Heusler YCu2In (space group Fm-3m, No. 225); r2SCAN (remark: without LO-TO splitting); top optical phonon 191 cm⁻¹
Pb2Si2CGe3 (space group Cm, No. 8); LAK (remark: doubtful: it includes the strain energy of another functional's geometry); energy of formation 0.5 eV per atom
AgNCO (space group Cmcm, No. 63); rev-vdW-DF2 (remark: doubtful: it relaxed to a cell whose proportions differ from the given one's by over 8%); lowest optical phonon at the zone centre (negative if imaginary) 15.13 cm⁻¹
W2Rh (space group Fd-3m), on the lattice of Cr2Rh; LDA; density of states within about 0.2 eV of the Fermi level 0.528 states/eV per atom